GGA-PBE predicts that the (001) surface plane of NiCdSb₄ in No. 14 (6.6 Å thin film) has a nearest-neighbor distance averaged over all atoms of 2.592 Å, a vertical distance between the film's topmost and bottommost nuclei of 4.869 Å and a shortest interatomic contact of 2.545 Å.
GGA-PBEsol predicts that Hf3AsPS3 in P-6 has a ρ of 7.960 g/cc, a nearest-neighbor distance averaged over all atoms of 2.541 Å, a lattice parameter a of 7.073 Å, a c of 3.551 Å, an average bond length from As to its 6 closest atoms of 2.847 Å and an average bond length from P to its 6 closest atoms of 2.753 Å.